First-principles data

With rev-vdW-DF2, we obtain for GaIn3P2Sb2 [Pm] a volume per atom of 28.9 Å³ per atom.